{"compound": "Ru(0001) (clean surface)", "system": "surface Ru atom (bonded to 9 Ru, and to N and Ta of the adsorbate; 0.2 Å above the adsorbate-free surface's top heavy atom) beside intact adsorbed Ta(NMe2)5, at a coverage of 0.99/nm²", "method": "PBEsol ΔSCF on r2SCAN+rVV10 geometries", "remark": "its lab check passed, but had no case like this; at best metastable, as a reacted form is lower", "binding energy of the Ru 3d5/2 photoemission line (zero at the Fermi level, calibrated using one measured line) [eV]": 279.80, "Ru 3d5/2 CLS relative to the substrate component [eV]": -0.19}
{"compound": "amorphous In-Zn-O with In:Zn = 1:3", "system": "In atom (neighbours O at 2.08, 2.12, 2.14, 2.19 and 2.28 Å; nearest metal Zn at 3.06 Å; 5.3 Å from the defect) at an O vacancy (charge +1; the missing O was bonded to 2 In and 2 Zn; nearest metals In at 2.0 Å, Zn at 2.4 Å, In at 2.5 Å, Zn at 2.7 Å and Zn at 2.8 Å)", "method": "r²SCAN", "remark": "a learned potential made the glass; it may ionize in a larger cell; this form is never the stable one in HSE06", "s-like net spin within the atom's PAW radius [electrons]": 0.005, "atomic p spin population (PAW sphere) [electrons]": 0.002, "local d spin magnetization in the PAW sphere [electrons]": 0.000}
{"compound": "4H-SiC", "system": "H interstitial paired with Cl substituting for C (H_i–Cl_C), 4H polytype, +1 charge state, C1 symmetry", "method": "RPBE at r2SCAN's lattice", "H-Si bond distance at the defect site [Å]": 1.488}
{"compound": "Al(NMe2)3 adsorbed on bare Mo(110)", "system": "coverage 0.89 per nm², intact", "method": "rev-vdW-DF2", "remark": "the same calculation in r2SCAN+rVV10 missed its lab check; counts from the monomer, though the vapour can be largely dimers", "adsorbate binding energy E_b (more negative = stronger binding) [eV]": -3.13}
{"compound": "wurtzite AlN with Y on 16.7% of the cation sites", "system": "(0001) film at +3% biaxial strain, one quasi-random Al40Y8N48 cell", "method": "r2SCAN+rVV10", "mean Bader charge on Al atoms [e]": 2.48, "mean Bader charge on Y atoms [e]": 1.99, "mean Bader charge on N atoms [e]": -2.40}
{"compound": "gaseous MoSCl⁺", "system": "triplet, cation of: chlorosulfidomolybdenum", "method": "B2GP-PLYP-D3(BJ)//ωB97X-D3(BJ)", "remark": "the singlet is spin-contaminated, so the true gap is probably about twice this; spin-contaminated", "E_el(S = 0) − E_el(S = 1) [eV]": 0.06}
{"compound": "cubic GaP", "system": "Si substituting for Ga (Si_Ga), q = +1, defect density 1×10²⁰ cm⁻³, without phonon-carrier scattering", "method": "PBEsol (partly with r2SCAN force constants) + T-matrix and Boltzmann transport", "remark": "the same calculation in r2SCAN missed its lab check on dopants that give free carriers", "⟨τ_ph-def⁻¹⟩ at 0.5 THz (mass difference only) [ns⁻¹]": 0.0039, "⟨τ_ph-def⁻¹⟩ at 1 THz (mass difference only) [ns⁻¹]": 0.066, "⟨τ_ph-def⁻¹⟩ at 1.5 THz (mass difference only) [ns⁻¹]": 0.39, "⟨τ_ph-def⁻¹⟩ at 2 THz (mass difference only) [ns⁻¹]": 1.6, "⟨τ_ph-def⁻¹⟩ at 3 THz (mass difference only) [ns⁻¹]": 20}
{"compound": "half-Heusler NiMgSb", "system": "cell and coordinates from the r²SCAN meta-GGA", "method": "r2SCAN + spin-orbit coupling", "ρ₀λ product (constant mean free path approximation) [×10⁻¹⁶ Ω m²]": 10.7}
{"compound": "the gas-phase dissociative ionization e⁻ + GeOBr → GeBr + O⁺ + 2 e⁻", "method": "r2SCAN-D4//ωB97X-D3(BJ)", "remark": "not checked against measurements", "E_th (thermochemical, 0 K) [eV]": 18.01}
{"compound": "TiN(001)/HfO2(010)/TiN(001) heterostructure with HfO2 in the monoclinic phase", "system": "added N atom (bonded to 1 Ti at 2.09 Å and 4 Hf at 2.18 to 2.38 Å; 2.1 Å into the monoclinic HfO2(010) from the electrode's outer plane) at interstitial N (2.1 Å into the monoclinic HfO2(010) from the electrode's outer plane) in a stack", "method": "LAK ΔSCF on r2SCAN geometries", "remark": "atoms' shifts narrowly missed their lab check; one small model of the interface; the stack has a lower, rebuilt form; includes a wider rearrangement of the stack; atoms move off their sites", "nitrogen 1s photoelectron binding energy E_b below the Fermi level, calibrated to one experimental reference line [eV]": 396.57, "E_B(N 1s) − mean E_B(N 1s, defect-free electrode interior) [eV]": -0.40}
{"compound": "gas-phase dissociative ionization e⁻ + HfCl3(OEt) → HfCl2(OEt) + Cl⁺ + 2 e⁻", "method": "B2GP-PLYP-D3(BJ)//ωB97X-D3(BJ)", "remark": "not checked against measurements", "E_th (thermochemical, 0 K) [eV]": 18.22}
{"compound": "diamond cubic Si", "space_group": "Fd-3m", "system": "substitutional Au (Au_Si), charge 0, spin 1/2, about C1 symmetry, nucleus: Si with 3 Si at 2.30 to 2.39 Å and 1 Au at 2.41 Å, 3.82 Å from the atom with the most spin", "method": "DD-PBE0 on HSE06 geometries", "remark": "not the lowest state that a search found; the ground state is unsure", "local spin population from Voronoi analysis [electrons]": -0.015}
{"compound": "α-Al2O3", "system": "N substituting for O paired with C substituting for O (N_O–C_O), charge +2, spin 1/2, about C1 symmetry, nucleus: Al with 5 O at 1.84 to 1.99 Å and 1 C at 2.15 Å, 2.15 Å from the atom with the most spin", "method": "HSE", "aluminum-27 nuclear quadrupole coupling eQV_zz/h [MHz]": 4.93, "EFG asymmetry parameter η": 0.06, "local spin population from Voronoi analysis [electrons]": 0.032, "spin-up minus spin-down s occupation in the atom's PAW sphere [electrons]": 0.004, "PAW-sphere p spin population of the atom [electrons]": 0.011, "d-projected spin magnetization within the atom's PAW sphere [electrons]": 0.008}
{"compound": "anatase TiO2(001) bearing 4.7 terminal OH groups per nm², after uptake of 0.8 HF per nm²", "system": "removal of one surface atom as H2O(g), 1.28 nm^2 surface supercell", "method": "r2SCAN+rVV10", "remark": "not checked against measurements; a rebuilt layer, which a real surface needn't reach; an upper bound", "minimum removal energy over the sites sampled, any ligands coming from the surface [eV]": 0.89}
{"compound": "rutile-phase TiO2 containing 2 Ga and 2 Ta in place of Ti atoms per 8 formula units", "system": "most stable configuration found, fully relaxed cell, monoclinic Cm, parent rutile axes with a ≤ b, monodomain, constant strain, T = 0 K", "method": "GGA-PBEsol", "remark": "the same calculation in r2SCAN+rVV10 missed its lab check; a very soft mode makes the permittivity uncertain along one axis; functionals disagree on whether it's polar; the cell is polar, so this may be a frozen ferroelectric's response; undoped rutile TiO2 comes out much too soft", "static relative permittivity ε_r (lowest principal value)": 76.4, "middle principal value of the diagonalised static permittivity tensor": 89.6, "maximum principal static relative permittivity": 362}
{"compound": "Pt_3 cluster on uncovered β-Mo2N(001)", "system": "most stable of the structures adsorbed flat", "method": "GGA-PBEsol", "remark": "the flat form isn't level", "min. d(Pt–Pt), intracluster [Å]": 2.51, "d_min to surface Mo [Å]": 2.54, "Bader net charge on the supported cluster (positive = electron-deficient) [e]": -1.69, "cluster net spin magnetic moment from Hirshfeld analysis [Bohr magnetons]": 0.0, "adhesion energy of the cluster to the support, without cluster relaxation energy (positive = attractive) [eV]": 11.67}
{"compound": "non-crystalline In–Ga–Zn oxide with [In]:[Ga]:[Zn] = 10:1:1", "system": "In atom (bonded to 4 O and 1 H; to 6 O without the defect; 1.94 Å from the defect) at an O vacancy holding one H (charge +1; as H on metal; the missing O was bonded to 3 In; nearest metals In at 2.0 Å, In at 2.3 Å, In at 2.4 Å, In at 3.1 Å and In at 3.6 Å)", "method": "r²SCAN", "remark": "not checked against measurements; a learned potential made the glass; without the cell's charged background, about 0.2 eV higher per unit of positive charge; with the core hole its sign may differ", "initial-state ΔBE(In 1s) vs. the In mean in the defect-free film [eV]": 0.48, "initial-state In 1s core-level shift (CLS) from the same atom's binding energy in the pristine structure [eV]": 0.22}
{"compound": "the reaction TiBr4* + Si* → TiBr3* + SiBr* on Si-terminated TiSi(210) (axes b < c < a)", "method": "optB88-vdW//rev-vdW-DF2", "remark": "the same calculation in rev-vdW-DF2 missed its lab check", "E_TS − E_IS, with the reactants adsorbed separately as the initial state [eV]": 0.55}
{"compound": "amorphous In-Zn-O with In:Zn = 1:1", "system": "H atom (neighbours Zn at 1.71 Å (which has 3 O), Zn at 1.77 Å (4 O); nearest O at 2.44 and 2.63 Å) with the most spin in its sphere at an O vacancy holding two H (charge +1; as two H on metals; the missing O was bonded to 2 In and 1 Zn; nearest metals Zn at 1.8 Å, In at 2.1 Å, In at 2.2 Å, In at 3.2 Å and In at 3.4 Å)", "method": "r²SCAN", "remark": "a learned potential made the glass; the structure isn't a minimum in HSE06; this form is never the stable one in HSE06", "isotropic hyperfine constant A_iso of ¹H [MHz]": 526, "¹H hyperfine interaction along the principal axis of weakest coupling [MHz]": 523, "¹H hyperfine interaction along the principal axis of second-strongest coupling [MHz]": 526, "principal value of A(¹H) with the largest magnitude [MHz]": 529}
{"compound": "Rh", "space_group": "Fm-3m", "system": "lattice vacancy (V_Rh), larger 256-site supercell", "method": "RPBE", "remark": "the same calculation in r2SCAN missed its lab check on diffusion in compounds, but not in pure metals", "migration barrier [eV]": 1.77}
{"compound": "(100)-oriented LiF surface", "system": "reaction Li(NMe3)* + F* → Li vacancy + LiF(NMe3)(g) at a top Li atom (originally bonded to 5 F), 1.18 nm^2 surface supercell", "method": "RPBE//r2SCAN+rVV10", "remark": "not checked against measurements", "energy cost of releasing the etch product from the surface into the gas phase [eV]": 2.44}
{"compound": "gaseous Hf(OMe)4(OH2)⁺", "system": "doublet, cation of: aquatetramethoxohafnium", "method": "ωB97X-D3(BJ)", "center-to-ligand d_min(Hf–O) [Å]": 1.910, "largest Hf–O separation between centre and ligand [Å]": 2.259, "smallest angle subtended at hafnium by two bonded oxygen atoms [deg]": 84, "max. bond angle O-Hf-O [deg]": 173}
{"compound": "substitutional H on an O site in amorphous indium zinc oxide (In/Zn = 1/2)", "system": "charge +1, with H bonded to Zn at 1.69 Å, In at 2.08 Å, Zn at 2.16 Å, and 2.63 Å from the nearest O", "method": "r²SCAN", "remark": "a learned potential made the glass; this method's wavenumbers just missed their lab check", "highest hydrogen mode frequency, harmonic [cm-1]": 1403, "net Bader charge of H [e]": -0.50}
{"compound": "HfCl4 adsorbed on the clean La2O3(0001) surface of the hexagonal phase", "system": "molecularly adsorbed at 0.83 per nm²", "method": "rev-vdW-DF2//r2SCAN+rVV10", "remark": "not checked against measurements", "adsorbate binding energy E_b (more negative = stronger binding) [eV]": -2.43}